Calculated properties

r2SCAN-D4/SMD//B3LYP-D4 predicts that the reaction in which OH⁻ cleaves the B–O bond of the borosilicate glass model fragment B(OH)F-OSi(OH)₃ in an aqueous medium (1 M etchant, 3 more waters treated explicitly, associative channel) (remark: this method missed its lab check) has a ΔG of the reactant complex vs. separated reactants (25 °C) of -37.6 kJ mol⁻¹, a Gibbs energy of activation for TS1 measured from the separated reactants (B-O formation and H transfer, 25 °C) of -17.2 kJ mol⁻¹, a relative Gibbs energy of the intermediate adduct (25 °C, separated reactants taken as zero) of -69.8 kJ mol⁻¹, a G_rel(TS2) at 25 °C (B–O bond rupture, isolated reactants = 0) of -10.8 kJ mol⁻¹ and a Gibbs free energy change from the separated reactants to the product complex at 25 °C of -60.3 kJ mol⁻¹. PBE0-D3(BJ)/SMD//B3LYP-D4 gives the aqueous cleavage of the B-O bond of B(OH)2-OSi(OH)3 (a cluster model of borosilicate glass) by HO2⁻ (keeping its O-O bond) (1 M etchant, 3 more waters treated explicitly, associative channel) (remark: this method missed its lab check) a ΔG of the reactant complex vs. separated reactants (25 °C) of -20.2 kJ mol⁻¹, a Gibbs free energy of the first transition state (B-O bond formation) relative to the separated reactants at 25 °C of 6.6 kJ mol⁻¹, a relative Gibbs energy of the intermediate adduct (25 °C, separated reactants taken as zero) of -34.9 kJ mol⁻¹, a G_rel(TS2) at 25 °C (B–O bond rupture, isolated reactants = 0) of 14.7 kJ mol⁻¹ and a Gibbs free energy change from the separated reactants to the product complex at 25 °C of -7.7 kJ mol⁻¹. LC-ωPBE-D3(BJ)/SMD//B3LYP-D4 predicts that the aqueous cleavage of the Si-N bond of Si(NH2)2F-NHSiH3 (a cluster model of silicon nitride) by OH⁻ (1 further explicit water, etchant at 1 mol/L, associative path) (remark: this method missed its lab check; with so few waters the separated reactants lie too high, so the etchant seems too reactive) has a ΔG of the reactant complex vs. separated reactants (25 °C) of 22.1 kJ mol⁻¹, a Gibbs free energy of the first transition state (Si-O bond formation) relative to the separated reactants at 25 °C of 45.1 kJ mol⁻¹, a ΔG(INT1, adduct) at 25 °C relative to separated reactants of -20.4 kJ mol⁻¹, a G_rel of intermediate 2 (adduct, 25 °C, reference: reactants at infinite separation) of 20.0 kJ mol⁻¹ and a Gibbs free energy change from the separated reactants to the product complex at 25 °C of -31.9 kJ mol⁻¹. LC-ωPBE-D3(BJ)/SMD//B3LYP-D4 predicts that aqueous Si-O scission with F⁻ as the etching species (Si(OH)₃-OSi(OH)₃ cluster for SiO₂) (no further explicit waters, etchant at 1 mol/L, associative path) (remark: this method missed its lab check; with so few waters the separated reactants lie too high, so the etchant seems too reactive) has a ΔG of the reactant complex vs. separated reactants (25 °C) of -61.3 kJ mol⁻¹, a Gibbs free energy of the first transition state (Si-F bond formation) relative to the separated reactants at 25 °C of -33.0 kJ mol⁻¹, a relative Gibbs energy of the intermediate adduct (25 °C, separated reactants taken as zero) of -54.6 kJ mol⁻¹, a G_rel(TS2) at 25 °C (Si–O bond rupture, isolated reactants = 0) of -12.5 kJ mol⁻¹ and a Gibbs free energy change from the separated reactants to the product complex at 25 °C of -27.4 kJ mol⁻¹. PBE0-D3(BJ)/SMD//B3LYP-D4 predicts that the aqueous cleavage of the Si-Si bond of Si(OH)3-SiH3 (a cluster model of silicon) by NH2O⁻ (3 further explicit waters, etchant at 1 mol/L, associative path) (remark: this method missed its lab check) has a ΔG of the reactant complex vs. separated reactants (25 °C) of -34.3 kJ mol⁻¹, a Gibbs free energy of the first transition state (Si-O bond formation) relative to the separated reactants at 25 °C of 10.8 kJ mol⁻¹, a ΔG(INT1, adduct) at 25 °C relative to separated reactants of 2.2 kJ mol⁻¹, a free energy of the Si–Si cleavage transition state TS2 at 25 °C relative to the reactants at infinite separation of 19.9 kJ mol⁻¹, a ΔG(separated reactants → Int2) at 25 °C, with the bond cleaved and a new substituent on the central atom of -12.6 kJ mol⁻¹ and a TS3 free energy referenced to the free reactants (H transfer, 25 °C) of -15.7 kJ mol⁻¹. ωB97M-V/C-PCM//B3LYP-D4 gives the Zn-O bond-breaking reaction between H₂SO₄ and Zn(OH)(H₂O)₂-OZn(OH)(H₂O)₂ in water (model cluster for oxides of In, Ga, Zn or Sn, including IGZO and ITO) (via initial addition of the incoming ligand to the metal, 1 M etchant as a preformed complex, 3 added explicit waters) (remark: this method missed its lab check; includes the metal's uptake of water; the metal may hold too few waters; forms with a further bridge, which can be much lower, were left out) a ΔG of the reactant complex vs. separated reactants (25 °C) of -123.6 kJ mol⁻¹, a Gibbs free energy of the first transition state (Zn-O bond formation) relative to the separated reactants at 25 °C of -117.6 kJ mol⁻¹, a ΔG(separated reactants → intermediate) at 25 °C, with the bond still intact and a new ligand other than water on the metal of -141.7 kJ mol⁻¹, a relative Gibbs energy of TS2 (Zn-O cleavage and H transfer, 25 °C, separated reactants = 0) of -105.7 kJ mol⁻¹ and a Gibbs free energy change from the separated reactants to the product complex at 25 °C of -111.0 kJ mol⁻¹. ωB97M-V/C-PCM//B3LYP-D4 predicts that aqueous Ge-O scission with F⁻ as the etching species (GeH₂(SiH₃)-OH cluster for SiGe) (1 M etchant, 3 more waters treated explicitly, associative channel) (remark: this method missed its lab check) has a ΔG of the reactant complex vs. separated reactants (25 °C) of 26.8 kJ mol⁻¹, a ΔG(INT1, adduct) at 25 °C relative to separated reactants of 35.5 kJ mol⁻¹, a G_rel of the 2nd TS (H transfer, 25 °C, reference: reactants at infinite separation) of 61.1 kJ mol⁻¹, a G_rel of intermediate 2 (adduct, 25 °C, reference: reactants at infinite separation) of 62.7 kJ mol⁻¹ and a Gibbs free energy change from the separated reactants to the product complex at 25 °C of 36.1 kJ mol⁻¹. ωB97M-V/SMD//B3LYP-D4 predicts that GeH₂(SiH₃)-H + HF (Ge-H cleavage in water, SiGe cluster model) (with 3 extra water molecules treated explicitly, 1 mol L⁻¹ etchant, direct pathway involving no adduct) (remark: this method missed its lab check) has a ΔG of the reactant complex vs. separated reactants (25 °C) of 29.4 kJ mol⁻¹, a free energy change at 25 °C from the separate reactants to the transition state for Ge-F bond making, Ge-H bond breaking and 4 H transfers of 146.3 kJ mol⁻¹ and a Gibbs free energy change from the separated reactants to the product complex at 25 °C of 14.3 kJ mol⁻¹.